{"formula": "Si(100)-(2×1), with one H on each dimer atom versus amorphous SiO2 with 4.1 OH per nm²", "case": "initial uptake of MoCl5 after the inhibitor butylphosphonic acid (100 Pa; a layer with a one-molecule gap in each cell wherever it stays), precursor at 10 Pa", "xc": "transition-state theory on r²SCAN+rVV10 (no better than guessing on published processes)", "remark": "this method missed its lab check on sticking probabilities; first steps on ideal surfaces, not a film's selectivity; one patch of a glass that a learned potential made; the slab has a lower form; this approach missed its lab check on selectivity", "log10 of the uptake rate on hydrogen-terminated silicon relative to SiO2 at 250 °C": -4.0, "log10 of the uptake rate on hydrogen-terminated silicon relative to SiO2 at 400 °C": -3.7, "log10 of the uptake rate on hydrogen-terminated silicon relative to SiO2 at 550 °C": -3.5}